Computed values

bare (10-10)-oriented GaN surface, ordered monolayer of the sulfonic acid C8H18O3S (R-SO3H → RSO3* + H*, R = octyl, H* on a surface anion) / r²SCAN+rVV10 on rev-vdW-DF2 geometries (remark: not checked against measurements; a small difference, which magnifies errors) / differential reaction energy per molecule from 2.43 to 3.04 molecules/nm² (negative = favorable) -5.0 eV / differential reaction energy per molecule from 3.04 to 4.06 molecules/nm² (negative = favorable) -3.3 eV
bare Al(111) substrate, ordered monolayer of the alkyne C10H18 (R-C≡CH → RCC* + ½ H2, R = octyl) / optB88-vdW on rev-vdW-DF2 geometries (remark: not checked against measurements; a thicker slab binds a little more weakly; a small difference, which magnifies errors) / differential reaction energy per molecule from 3.63 to 4.15 molecules/nm² (negative = favorable) -1.5 eV / differential reaction energy per molecule from 4.15 to 4.84 molecules/nm² (negative = favorable) -1.3 eV
uncoated beta-Mo2N(001), ordered monolayer of the carboxylic acid C13H26O2 (R-COOH → RCOO* + ½ H2, R = dodecyl) / rev-vdW-DF2 (remark: not checked against measurements; r2SCAN+rVV10's magnetism here may be an artefact; the uncoated surface has a lower, rebuilt form; a small difference, which magnifies errors) / differential reaction energy per molecule from 3.69 to 5.54 molecules/nm² (negative = favorable) -3.5 eV
bare (110)-oriented RuO2 surface, ordered monolayer of the phosphonic acid C12H27O3P (R-PO(OH)2 → RPO3H* + H*, R = dodecyl, H* on a surface anion) / rev-vdW-DF2 (remark: not checked against measurements; r2SCAN+rVV10's magnetism here may be an artefact; a small difference, which magnifies errors; at one density or more, a proton has passed between the heads, so the equation gives their average form; at one density or more, without spin, though the layer may be magnetic) / differential reaction energy per molecule from 2.55 to 3.40 molecules/nm² (negative = favorable) -2.6 eV
bare hexagonal La2O3(0001), ordered monolayer of the sulfonic acid C18H38O3S (R-SO3H → RSO3* + H*, R = octadecyl, H* on a surface anion) / rev-vdW-DF2 (remark: not checked against measurements; a small difference, which magnifies errors; at one density or more, includes a rearrangement of the surface) / differential reaction energy per molecule from 2.99 to 3.74 molecules/nm² (negative = favorable) -4.0 eV / differential reaction energy per molecule from 3.74 to 4.99 molecules/nm² (negative = favorable) -0.1 eV
H-passivated Ge(111) surface with one H per top-layer Ge, ordered monolayer of the alkene C8H8 (Ge-H* + R-CH=CH2 → Ge-CH2CH2R*, R = phenyl) / r²SCAN+rVV10 on rev-vdW-DF2 geometries (remark: not checked against measurements; a small difference, which magnifies errors) / differential reaction energy per molecule from 3.61 to 4.81 molecules/nm² (negative = favorable) -1.2 eV
bare Cu(100) substrate, ordered monolayer of the alcohol C10H5F17O (R-OH → RO* + ½ H2, R = 1H,1H,2H,2H-perfluorodecyl) / optB88-vdW on rev-vdW-DF2 geometries (remark: not checked against measurements; a small difference, which magnifies errors) / differential reaction energy per molecule from 2.25 to 2.63 molecules/nm² (negative = favorable) -1.7 eV / differential reaction energy per molecule from 2.63 to 3.16 molecules/nm² (negative = favorable) -1.5 eV
bare monoclinic ZrO2(-111), ordered monolayer of the sulfonic acid C4H10O3S (R-SO3H → RSO3* + H*, R = butyl, H* on a surface anion) / optB88-vdW on rev-vdW-DF2 geometries (remark: not checked against measurements; a small difference, which magnifies errors) / differential reaction energy per molecule from 2.25 to 4.51 molecules/nm² (negative = favorable) -2.0 eV
bare (110)-oriented NiAl surface, ordered monolayer of the alkyne C8H6 (R-C≡CH → RCC* + ½ H2, R = phenyl) / rev-vdW-DF2 (remark: not checked against measurements; a small difference, which magnifies errors) / differential reaction energy per molecule from 3.46 to 4.33 molecules/nm² (negative = favorable) -1.4 eV
bare Ta(110) substrate, ordered monolayer of the sulfonic acid C8H18O3S (R-SO3H → RSO3* + ½ H2, R = octyl) / rev-vdW-DF2 (remark: not checked against measurements; a small difference, which magnifies errors) / differential reaction energy per molecule from 3.72 to 4.35 molecules/nm² (negative = favorable) -3.1 eV / differential reaction energy per molecule from 4.35 to 5.21 molecules/nm² (negative = favorable) -2.5 eV
bare RuAl(110), ordered monolayer of the thiol C7H8S (R-SH → RS* + ½ H2, R = benzyl) / r²SCAN+rVV10 on rev-vdW-DF2 geometries (remark: not checked against measurements; r2SCAN+rVV10's magnetism here may be an artefact; a small difference, which magnifies errors; at one density or more, a ring has leant over, and binds through its carbons) / differential reaction energy per molecule from 3.19 to 3.99 molecules/nm² (negative = favorable) -1.6 eV
clean rutile TiO2 (110) surface, ordered monolayer of the phosphonic acid C11H26NO3P (R-PO(OH)2 → RPO3H* + H*, R = 11-aminoundecyl, H* on a surface anion) / BEEF-vdW on rev-vdW-DF2 geometries (remark: not checked against measurements; sensitive to the slab's thickness; a small difference, which magnifies errors; at one density or more, protons moved, so the layer isn't quite the equation's product) / differential reaction energy per molecule from 2.61 to 3.49 molecules/nm² (negative = favorable) -2.0 eV